Formula & Theory & Result \\
\hline
H–Si–CH₂–Si–CH₃ dimer at ε = +1% & DFT-PBE & strain plus steric repulsion energy 0.44 eV per dimer; ionization potential 3.85 eV \\
F–Si–NH–Si–OCH3 dimers & DFT-PBE & strain plus steric repulsion energy 0.05 eV per dimer; ionization potential 4.18 eV \\
surface of H–Si–Si(O)–CH₃ dimers strained by −0.5% & DFT-PBE & strain plus steric repulsion energy 1.08 eV per dimer; ionization potential 4.20 eV \\
silicon dimer capped by HO (left) and F (right) & DFT-PBE & strain plus steric repulsion energy 0.15 eV per dimer; ionization potential 5.18 eV \\
NC–Si–Si–H dimers at +1.5% strain & DFT-PBE & strain plus steric repulsion energy 0.10 eV per dimer; ionization potential 6.86 eV \\
H–Si–O–Si–Cl dimer structure & DFT-PBE & strain plus steric repulsion energy 0.13 eV per dimer; ionization potential 5.40 eV \\
Br–Si–CH₂–Si–F surface dimer & DFT-PBE & strain plus steric repulsion energy 0.61 eV per dimer; ionization potential 5.26 eV \\
silicon dimer capped by H₃CO (left) and Cl (right) & DFT-PBE & strain plus steric repulsion energy 0.14 eV per dimer \\
H3C–Si–CH2–Si–OH dimers & DFT-PBE & strain plus steric repulsion energy 0.72 eV per dimer; ionization potential 3.61 eV \\
HO–Si(O)–Si(O)(O)–NH₂ dimer with CH₂ inserted into the dimer bond (+0.5% applied strain) & DFT-PBE & strain plus steric repulsion energy 1.31 eV per dimer; ionization potential 3.82 eV \\
H₂N–Si–O–Si(O)–OH surface dimer under −0.5% strain & DFT-PBE & strain plus steric repulsion energy 0.34 eV per dimer; ionization potential 4.05 eV \\
surface of H–Si–Si(O)(O)–CH₃ dimers strained by −0.5% & DFT-PBE & strain plus steric repulsion energy 0.90 eV per dimer; ionization potential 3.98 eV \\
HO-Si-NH-Si-H dimer configuration & DFT-PBE & strain plus steric repulsion energy -0.03 eV per dimer; ionization potential 4.15 eV \\
sulfur-bridged dimer HO–Si(NH)–S–Si–Cl on a surface strained by +2% & DFT-PBE & strain plus steric repulsion energy 1.23 eV per dimer \\
HO–Si(NH)–NH–Si–SH dimer on a +1.5% strained surface & DFT-PBE & strain plus steric repulsion energy 0.64 eV per dimer \\
HO-Si-NH-Si(NH)-OCH₃ dimer structure at ε = −2% & DFT-PBE & strain plus steric repulsion energy 0.84 eV per dimer; ionization potential 3.37 eV \\